copper at the coincidence-lattice interface of aluminum (111) with the titanium-terminated (111) face of TiN, 0.90 nm² of interface per solute atom, surface cell ratio 13:12, relative rotation 16.1°, residual TiN strain -1.7% / -1.7% | r2SCAN (remark: not checked against measurements; an idealized interface, with no sites tried inside the TiN; the fracture surfaces are metastable; a lower, rearranged form isn't counted; the conductor would break within itself first) | free-surface segregation energy from a substitutional site in bulk Al (negative if bound) (solute on the Al fracture surface): -0.05 eV
CaRhIn₄ in #51, r2SCAN-relaxed structure, b < c < a | LAK | ballistic conductance per area (across the (111) plane): 0.293 ×10¹⁵ S/m²
single Bi atom adsorbed on free-standing pentagonal PdSe₂ monolayer | r2SCAN+rVV10 with spin–orbit coupling (remark: such values missed their lab check) | transition level above valence band (+1/0): 0.18 eV | transition level below conduction band (+1/0): 1.42 eV | transition level relative to the vacuum level (+1/0): -5.42 eV | transition level above valence band (0/-1): 1.41 eV | transition level below conduction band (0/-1): 0.19 eV | transition level relative to the vacuum level (0/-1): -4.20 eV
amorphous In-Ga-Zn oxide (In:Ga:Zn = 1:3:6), Zn atom (bonded to 4 O; 3.69 Å from the defect) at an O vacancy (charge +2; the missing O was bonded to 1 In, 2 Ga and 1 Zn; nearest metals Zn at 2.3 Å, In at 2.6 Å, Ga at 2.8 Å, Ga at 2.9 Å and Ga at 3.1 Å) | HSE06 on r2SCAN geometries (remark: such values missed their lab check; a learned potential made the glass) | quadrupole coupling C_Q of ⁶⁷Zn: 12.3 MHz
AlN:Mg,O (rock salt, Mg cation fraction 4.17%, O anion fraction 4.17%), fully relaxed, single Al₄₆Mg₂N₄₆O₂ SQS | r2SCAN (remark: the same calculation in r2SCAN+rVV10 missed its lab check) | energy relative to the wurtzite phase: 315.9 meV per formula unit
hafnon (hafnium silicate), F_O-V_Si, energetically preferred configuration in each charge state | DD-r2SCAN (remark: not checked against measurements) | lowest principal value of the elastic dipole (positive if it expands the crystal) (charge -3, Fermi level at the valence band top): 11.3 eV | middle principal value of the elastic dipole (positive if it expands the crystal) (charge -3, Fermi level at the valence band top): 13.2 eV | highest principal value of the elastic dipole (positive if it expands the crystal) (charge -3, Fermi level at the valence band top): 20.7 eV
gaseous BiH2 | ωB97M-V//PBE0-D3(BJ) | ground-state spin multiplicity: 2
CH₃CH₂C/TiSi₂(021) adsorption system (C49 phase, Si outermost layer, axes ordered a < c < b) | RPBE//rev-vdW-DF2 (remark: the same calculation in rev-vdW-DF2 missed its lab check) | formation energy (against CH4(g) and H2(g)): 2.87 eV
the aqueous equilibrium [Cu(H2O)4]⁺ + C4H4NO2⁻ ⇌ [Cu(C4H4NO2)(H2O)] + 3 H2O, ligand, in any protonation state: succinimidate | r2SCAN-D4/SMD//B3LYP-D4 with no outer waters (remark: the same calculation in ωB97M-V/SMD missed its lab check; the method's mean absolute error on like measurements is 8.8 log units) | log10 of the binding constant at 25 °C: 13.7
Si:Bi (Fd-3m, [Bi] = 3.9×10²⁰ cm⁻³, 0.781% of Si sites), periodically repeated neutral dopants, lattice constants fixed at the undoped r2SCAN values, no SOC | LAK on r2SCAN geometries (remark: not checked against measurements) | dopant scattering potential for electrons (rms matrix element times cell volume, between states 0.58 Å⁻¹ apart and 0.04 eV from the band edge): 55 eV Å³
gas-phase protolysis Ru(EtCp)(dmpd) + CH3OH → Ru(CH3O)(dmpd) + EtCpH, EtCpH: 1-ethylcyclopentadiene, dmpd: 2,4-dimethylpentadienyl | ωB97M-V//ωB97X-D3(BJ) | Eckart tunneling factor at the highest transition state (100 °C): 1 | Eckart tunneling factor at the highest transition state (200 °C): 1 | Eckart tunneling factor at the highest transition state (300 °C): 1 | Eckart tunneling factor at the highest transition state (400 °C): 1
otherwise Cl-covered Si(001)-2×1, reaction SiF4(g) → SiF3* + F* (dissociative adsorption) at the two atoms of one dimer (bare Si and bare Si), 2.36 nm² cell | HSE06-D3(BJ)//r2SCAN+rVV10 with a ωB97M-V cluster correction (remark: r2SCAN+rVV10 missed its lab check on barriers) | activation barrier (from the adsorbed state): 0.44 eV | transition-state energy (relative to the separated reactants): 0.07 eV | reverse barrier: 1.85 eV | overall barrier (largest rise from any state to a later one): 0.44 eV